Computed values

r2SCAN+D3(BJ) gives GaAl<sub>3</sub>P<sub>2</sub>Sb<sub>2</sub> (P-4m2) (biaxial ε<sub>∥</sub> = +1%, (001) plane) a calculated energy band gap of 1.1 eV.
PBEsol predicts that KInH<sub>2</sub>O<sub>2</sub> (Pm) has a cell parameter a of 2.904 Å, a lattice parameter b of 5.004 Å, a unit cell dimension c of 5.180 Å, a mass density of 4.148 g/cm³, a mean NN distance of 1.466 Å and an angle β between the conventional lattice vectors a and c of 91.63 degrees.
PET-MAD-S 1.6 (machine-learned potential) gives NaAsF4 (Cmmm) a G<sub>H</sub> of 20.48 GPa, a Young's modulus (Voigt–Reuss–Hill average) of 53.97 GPa, a ν<sub>VRH</sub> of 0.318, a longitudinal sound speed in the polycrystalline material of 4.733 km s⁻¹, a transverse elastic wave velocity in the polycrystal of 2.447 km s⁻¹ and a Debye temperature Θ<sub>D</sub> from the average sound velocity of 337.8 K.
PBE0@PBE predicts that ordered Hf<sub>0.75</sub>Zr<sub>0.25</sub>O<sub>2</sub> (P-4m2) (biaxial ε<sub>∥</sub> = +1.2%, (001) plane) has a calculated energy band gap of 6.9 eV.
PBEsol gives TaP (P6<sub>3</sub>/mmc) (at 2.5 GPa) a lowest zone-center optical phonon frequency (negative if imaginary) of 150.7 cm-1.
SCAN gives ordered Zr<sub>0.75</sub>Hf<sub>0.25</sub>O<sub>2</sub> (Amm2) (remark: doubtful) a hole effective mass (harmonic mean over directions) of 1.554 mₑ.
r²SCAN predicts that TlFeInO<sub>3</sub> (Pnma) has a largest local spin magnetic moment μ<sub>spin</sub> of 4.040 μ_B.
HSE06@PBE predicts that HgZn<sub>5</sub>Te<sub>6</sub> (Cm) (biaxial ε<sub>∥</sub> = -2%, (100) plane) has a calculated energy band gap of 1.7 eV.
r²SCAN predicts that Cd2Zn2Se3Te (Cm) (-4.5% biaxial strain in the (001) plane, other dimensions held) has a calculated direct band gap of 0.883 eV.
AM05 predicts that NaLaO<sub>2</sub> (R-3m) has a calculated direct band gap of 4.417 eV.
PET-OMat-S (machine-learned potential) predicts that HfZrTi<sub>4</sub>N<sub>6</sub> (C2) has an atomic volume of 10 A^3/atom.
PBEsol gives Pb2HfSnO6 (Fm-3m) a heat of formation of -2.1 eV atom⁻¹.
r2SCAN+rVV10 predicts that BaCaTi<sub>2</sub>O<sub>6</sub> (P4mm) has a m<sub>e</sub>* of 0.66 mₑ.
HSE06 predicts that zinc-blende InP (biaxial ε<sub>∥</sub> = -1%, (001) plane) has a calculated energy band gap of 1.4 eV. As measured, unstrained InP (sphalerite, F-43m) has a band gap of 1.35 eV (at Γ).
SCAN gives SnGe<sub>3</sub>Si<sub>2</sub>Sb<sub>8</sub> (Pm) a near-Fermi-level density of states (DOS, window half-width ≈ 0.4 eV) of 0.286 states/eV per atom.
HSE06 predicts that CoLiO2 (P4/mmm) has a magnetization M of 1.0 Bohr magnetons per atom.